Computed values

Bi0.5Y0.5ScO3–NaNb0.75Ta0.25O3 heterointerface on a (001) SrTiO3 substrate | a dielectric-dependent hybrid+SOC | valence-band edge of the first layer above that of the second layer 1.25 eV | calculated bandgap of the first layer 4.16 eV | calculated bandgap of the second layer 3.61 eV
I4/mmm Pt2Si(100)/Fm-3m Ir(100) junction, coincidence cell 4 | r2SCAN+rVV10 | work of separation per unit area 4.21 J m⁻² | shortest interfacial contact distance 2.35 Å | contact potential difference Φ(film) − Φ(substrate) -0.331 eV
ZrS2/W0.75Mo0.25Se2 bilayer | HSE06 with r2SCAN's spin-orbit shift | calculated bandgap of the bottom layer 1.74 eV | calculated bandgap of the top layer 1.98 eV
intermetallic Li2MgGa (F-43m) | r²SCAN | −ΔE for reaction with Mg(s) 0.00 eV per Mg atom | first-step mass gain due to Mg uptake 0.0 %
Cu(111)/Ti-terminated Ti2GaC(0001) interface | r2SCAN+rVV10 | interface separation energy 4.21 J m⁻² | W_adh (upper limit 2 × metal surface energy) 3.71 J m⁻² | contact angle (CA) 0 deg | interfacial spacing d 2.24 Å
P-43m Cu3NbS4(110)/F-43m ZnTe(110) junction | r2SCAN+rVV10 | work of separation per unit area 0.620 J m⁻² | shortest interfacial contact distance 2.45 Å | potential step due to the interface dipole -0.307 eV
C2/m NiPS3(001)/P6_3/mmc K3As(0001) junction | r2SCAN+rVV10 | work of separation per unit area 0.526 J m⁻² | shortest interfacial contact distance 3.20 Å | potential step due to the interface dipole 2.62 eV
P6_3/mmc C(0001)/F-43m BeSe(100) junction, coincidence cell 3 | r2SCAN+rVV10 (remark: this method failed a lab check: work of separation) | work of separation per unit area 0.298 J m⁻²
Fm-3m Au(110) on P21/c Ba3P14(10-1), fit 3 | r2SCAN+rVV10 (remark: this method failed a lab check: work of separation) | work of separation per unit area 0.942 J m⁻²
I-42m Cu2ZnGeS4(103)/I-42d CuGaS2(103) junction, coincidence cell 2 | r2SCAN+rVV10 | work of separation per unit area 1.68 J m⁻² | shortest interfacial contact distance 2.25 Å | potential step due to the interface dipole -0.711 eV
Sr3Al2P4 (strontium aluminum phosphide) (C2/c) | TASK | calculated electronic band gap 2.3 eV
Fm-3m LuS(100)/Cmcm BaPd(111) junction | r2SCAN+rVV10 | work of separation per unit area 1.19 J m⁻² | shortest interfacial contact distance 2.52 Å | contact potential difference Φ(film) − Φ(substrate) -0.317 eV
I41/amd TiO2(101) on P-3m1 HfS2(0001) | r2SCAN+rVV10 | work of separation per unit area 0.268 J m⁻² | shortest interfacial contact distance 2.83 Å | potential step due to the interface dipole 0.0534 eV
F-43m SiC(110) with a R-3m Bi3Se4(0001) overlayer | r2SCAN+rVV10 with HSE06 band edges (remark: this method failed a lab check: a barrier's change between two metals on one substrate) | Schottky barrier to the conduction band 0.229 eV | Schottky barrier to the valence band 1.99 eV
monolayer SnSe on W(100) | r2SCAN+rVV10 (remark: the sheet didn't stay whole) | work of adhesion W_adh for rigid separation 4.38 J m⁻² | height of the monolayer above the substrate surface 1.80 Å | WF of the contact 4.20 eV | ΔE_vac on adding the sheet 0.358 eV
R-3c Ba3W2O9(01-12) with a Fm-3m Al(111) overlayer | r2SCAN+rVV10 with HSE06 band edges (remark: this method failed a lab check: a barrier's change between two metals on one substrate) | Schottky barrier to the conduction band 0.472 eV | Schottky barrier to the valence band 4.45 eV
interface between Mg and InAlAs2(110) | r²SCAN | interfacial energy -0.591 J m⁻²
P2_1/c Co2Al9(001)/I4/mmm Ba2ZnN2(110) junction | r2SCAN+rVV10 (remark: this method failed a lab check: work of separation) | work of separation per unit area 1.61 J m⁻²
I-42d SiO2(100) grown on Fd-3m Lu2Ti2O7(110), coincidence cell 2 | r2SCAN+rVV10 with HSE06 band edges | valence-band edge of the film above that of the substrate -2.89 eV | conduction-band edge of the film above that of the substrate 0.665 eV
Fm-3m MgO(100) with an I4/mmm In(001) overlayer | r2SCAN+rVV10 with HSE06 band edges (remark: this method failed a lab check: a barrier's change between two metals on one substrate) | Schottky barrier to the conduction band 3.74 eV | Schottky barrier to the valence band 2.96 eV
R-3m Sb2Te3(0001) grown on R-3 NaBiO3(0001) | r2SCAN+rVV10 with HSE06 band edges | valence-band edge of the film above that of the substrate 2.68 eV | conduction-band edge of the film above that of the substrate 0.258 eV
(211)-oriented In2SbP surface (I-42d) | r2SCAN+rVV10 | γ_surf 0.7 J m⁻²
Fm-3m Pd(100) on Pnma LaInO3(100) | r2SCAN+rVV10 (remark: this method failed a lab check: work of separation) | work of separation per unit area 1.76 J m⁻²
Pnma NiSi(111) on P63/mmc Ti(0001), fit 3 | r2SCAN+rVV10 | work of separation per unit area 4.36 J m⁻² | shortest interfacial contact distance 2.34 Å | contact potential difference Φ(film) − Φ(substrate) 0.162 eV
P6/mmm TiB2(0001)/Fm-3m TaN(100) junction, coincidence cell 2 | r2SCAN+rVV10 | work of separation per unit area 4.39 J m⁻² | shortest interfacial contact distance 2.23 Å | contact potential difference Φ(film) − Φ(substrate) 3.07 eV
Sc(0001)/TiAl-terminated Ti3AlC(111) interface | r2SCAN+rVV10 | interface separation energy 3.42 J m⁻² | W_adh (upper limit 2 × metal surface energy) 3.00 J m⁻² | contact angle (CA) 0 deg | interfacial spacing d 2.51 Å
Ga0.875In0.125As–InP heterointerface on a (001) InP substrate | HSE06+SOC | conduction-band edge of the second layer above that of the first layer 0.192 eV | valence-band edge of the first layer above that of the second layer 0.576 eV | calculated bandgap of the first layer 0.616 eV | calculated bandgap of the second layer 1.38 eV
Pm-3m CsBr(110)/P6_3/mmc WSe2(0001) junction | r2SCAN+rVV10 | work of separation per unit area 0.251 J m⁻² | shortest interfacial contact distance 3.66 Å | potential step due to the interface dipole -0.197 eV
P63/mmc Zr3Al3C5(0001) on Cmc21 SrBi2Ta2O9(100) | r2SCAN+rVV10 with HSE06 band edges (remark: this method failed a lab check: a barrier's change between two metals on one substrate) | Schottky barrier to the conduction band 0.376 eV | Schottky barrier to the valence band 3.36 eV
InOBr on PtSeS | r2SCAN+rVV10 with HSE06 band edges | conduction-band edge of the top layer above that of the bottom layer 0.334 eV
TiN(001)/HfSiO4(100) interface | r2SCAN+rVV10 with HSE06 band edges | Schottky barrier to the conduction band 1.69 eV
Fm-3m YP(100)/Cmcm BaPdS2(010) junction | r2SCAN+rVV10 | shortest interfacial contact distance 2.92 Å | potential step due to the interface dipole 0.923 eV